With DFT-LDA, we obtain for ScAgAlSn in Pmmm, no. 47 a density of states within about 0.2 eV of the Fermi level of 0.325 states/eV per atom, a mean Fermi velocity of 7.316 10⁵ m/s, a shear modulus (Hill average) of 49.17 GPa, a Young's modulus (Hill average) of 126.1 GPa, a Poisson's ratio (Hill average) of 0.283 and a longitudinal speed of sound in a polycrystal of 4.902 km/s. With DFT (PBEsol), we obtain for TaRhAu in I4mm, no. 107 (biaxially strained by -3.6% in the (001) plane) a volume of 15.5 Å³/atom. Calculations on Nb6FeSn2 in P-62m, no. 189 with HSE06 hybrid DFT yield a density of states within about 0.2 eV of the Fermi level of 0.495 states/eV per atom. Calculations on C15 HfW2 in Fd-3m, no. 227 with r2SCAN meta-GGA yield a lowest optical phonon at the zone centre (negative if imaginary) of 133.6 cm⁻¹.